- Al2TaN3O in Immm, No. 71: HISS theoretical VBM–CBM gap 0.0 eV
- Hf2FePtSb2 in I-42d: HSE06 theoretical VBM–CBM gap 1.7 eV
- AgNi3Al4 in P4/mmm, No. 123: HSE06 theoretical VBM–CBM gap 0.0 eV
- CaAl2Te4 in I422: AM05 theoretical VBM–CBM gap 1.4 eV